We ran HSE06 on boron-doped wurtzite AlN (12.5% of cation sites) (cell and ions relaxed to zero stress, single Al$_{42}$B$_6$N$_{48}$ SQS cell) (remark: not checked against measurements) and found that its a is 3.039 Å and its unit-cell dimension along the c axis is 4.870 Å.
We ran non-spin-polarized r2SCAN+rVV10//rev-vdW-DF2 in VASP on the reaction Al(N(CH3)2)Cl* → Al(N(CH3)2)* + Cl* on IrAl(110) (remark: the same calculation in rev-vdW-DF2 missed its lab check; these minima needn't be the lowest) and found that its forward energy barrier measured from the nearest reactant-side minimum along the reaction path is 0.225 eV and its reverse activation barrier from the local minimum immediately after the transition state is 0.176 eV.
We ran ωB97M-V//ωB97X-D3(BJ) on the reactant complex of the gas-phase oxidative addition Pt(PF3)3 + Si2H6 → Pt(SiH3)2(PF3)3 (singlet) (remark: not checked against measurements) and found that its ΔH(298 K) relative to separated reactants is -40.8 kJ mol⁻¹.
When the As$_{O}$ defect in baddeleyite-type HfO$_2$ (O sublattice position coordinated by 3 Hf atoms, mean separation 2.08 Å, total spin magnetization 0 μB (charge state +7), 1 μB (charge state +6)) is calculated with HSE06 (remark: it has rearranged away from the named sites; one charge is never the lowest (negative U); an unsure charge correction; such energies were too low in their lab check), the vertical optical emission energy, conduction band to defect, charge +7 before capture is 1.31 eV.
We ran CCSD(T)//ωB97X-D3(BJ) on the symmetric cleavage of gas-phase C$_2$N$_2$ to give CN + CN (parent molecule: cyanogen) (remark: not checked against measurements) and found that its bond dissociation energy at 0 K is 5.84 eV.
When the ligand transfer F* + TiCl4 → Cl* + TiFCl3, which hands Cl to the added Hf atom (originally bonded to 6 F) on HfF$_4$(100) + 1 HfF$_4$ unit (1.52 nm² surface cell) is calculated with r2SCAN+rVV10, the zero-point vibrational energy correction to the barrier from the adsorbed state is -0.01 eV, the ZPE correction to the transition-state energy (vs. separated reactants) is 0.04 eV, the ΔZPE_ads (before reaction) is 0.04 eV and the ZPE(separated products) − ZPE(separated reactants) is 0.00 eV.
When the aqueous cleavage of the Si-N bond of Si(NHSiH3)2F-NHSiH3 (a cluster model of silicon nitride) by H2PO4⁻ (3 further explicit waters, etchant at 1 mol/L, associative path) is calculated with ωB97M-V/SMD//B3LYP-D4 (remark: this method missed its lab check; the change with temperature is unreliable; ωB97M-V's Si-N barriers are far below those from measured etch rates), the ΔG‡ at 80 °C (maximum rise in G from the reactants or any prior minimum) is 48.3 kJ mol⁻¹, the log10 of the Eyring rate constant per bond (s⁻¹) at 80 °C and 1 M etchant is 5.7, the ΔG‡ at 160 °C (maximum rise in G from the reactants or any prior minimum) is 65.1 kJ mol⁻¹ and the log10 of the Eyring rate constant per bond (s⁻¹) at 160 °C and 1 M etchant is 5.1.
When gaseous IrMeF3 (name: trifluoro(methyl)iridium) is calculated with binary-encounter-Bethe (BEB) theory on Hartree-Fock orbitals with an ωB97M-V threshold (remark: not checked against measurements; Hartree-Fock's electronic state may differ from DFT's; a ground state's spin is unsure), the electron-impact TICS at 12 eV is 0.0369 Å², the electron-impact TICS at 15 eV is 0.218 Å², the electron-impact TICS at 20 eV is 1.41 Å², the electron-impact TICS at 30 eV is 4.45 Å², the electron-impact TICS at 50 eV is 7.67 Å² and the electron-impact TICS at 70 eV is 8.93 Å².
When adsorbed SiFI3 on silicon-terminated MoSi2(10-11) (hexagonal polymorph) is calculated with detailed balance with unit sticking on optB88-vdW//rev-vdW-DF2 (remark: the same calculation in rev-vdW-DF2 missed its lab check on binding energies), the log10 of the desorption rate constant in s⁻¹ at 200 °C is 9.3, the log10 of the desorption rate constant in s⁻¹ at 300 °C is 10.6 and the log10 of the desorption rate constant in s⁻¹ at 400 °C is 11.5.
When the gas-phase dissociative electron attachment e⁻ + Ir(thd)(CO)2 → Ir(CO)2⁻ + thd (thd: 2,2,6,6-tetramethyl-3,5-heptanedionato) is calculated with B2GP-PLYP-D3(BJ)//ωB97X-D3(BJ) (remark: not checked against measurements), the thermochemical threshold at 0 K is 2.55 eV.
We ran r2SCAN on r2SCAN+rVV10 geometries on a polar o-phase (Pca21) ZrO$_2$ (010) film with 6 layers of metal ions and vacuum on both sides (polar axis ∥ c, double-sided H$_2$O adsorption at 1 per 27 Å² per face) (remark: the same calculation in r2SCAN+rVV10 missed its lab check) and found that its E$_{surf}$ (mean of both faces, relative to the crystal and free H2O at 0 K) is 0.79 J/m^2 and its E$_{ads}$ per H$_2$O on the clean slab (negative if exothermic) is -1.797 eV.
We ran scalar-relativistic r2SCAN on an isolated neutral Ba–Tl atom pair (spin treatment: unrestricted, state: lowest found) and found that its excess of α over β electrons at an interatomic distance of 0.9 Å is 3, its excess of α over β electrons at an interatomic distance of 1.1 Å is 1, its excess of α over β electrons at an interatomic distance of 1.2 Å is 1, its excess of α over β electrons at an interatomic distance of 1.3 Å is 1, its excess of α over β electrons at an interatomic distance of 1.4 Å is 1 and its excess of α over β electrons at an interatomic distance of 1.5 Å is 1.
We ran rev-vdW-DF2 on the elementary step cyclo[CH(SiCl)CHCHCHCH]* → C5H5* + SiCl* on TiSi(210) (Si termination, cell axes b < c < a) (remark: this method missed its lab check; the saddle has no imaginary mode on a rigid slab) and found that its energy barrier for the surface reaction from the adsorbed initial state is 0.36 eV.
We ran a collision-limit estimate on r2SCAN-D4//PBE0-D3(BJ) on the gas-phase reaction Co(SiH3)(CO)4 → Co(SiH3)(CO)3 + CO (remark: not checked against measurements) and found that its upper limit of log10 k∞ (k∞ in s⁻¹) at 200 °C is -0.4, its upper limit of log10 k∞ (k∞ in s⁻¹) at 300 °C is 2.9 and its upper limit of log10 k∞ (k∞ in s⁻¹) at 400 °C is 5.1.
We ran PBE0-D3(BJ) on gaseous Sn(vinyl)4 and found that its molecular dipole moment is 0.07 D, its orbital energy of the HOMO is -7.48 eV, its calculated HOMO-LUMO energy gap is 6.94 eV, its zero-point vibrational energy (ZPVE) is 439.3 kJ mol⁻¹, its standard-state entropy at 298 K is 486 J/(mol K) and its harmonic frequency of the mode with the highest IR intensity is 482 cm^-1.
We ran transition-state theory on r2SCAN+rVV10 on HfCl4 adsorbed on a full inhibitor layer of pyridine (bound by pyridine → C5H4N* + ½ H2; 4.5 per nm²), less one molecule per cell, on TiN (100), bare (1.78 nm² supercell) (remark: not checked against measurements; with estimated vibrations) and found that its molecular desorption activation energy from the local Arrhenius slope at 250 °C is 1.13 eV, its log10 of the pre-exponential for desorption of the adsorbed molecule without reaction, in s⁻¹, at 250 °C is 18.0, its 150 °C rate constant for desorption as the intact molecule, as log10(k/s⁻¹) is 4.5, its 250 °C rate constant for desorption as the intact molecule, as log10(k/s⁻¹) is 7.1 and its 350 °C rate constant for desorption as the intact molecule, as log10(k/s⁻¹) is 8.8.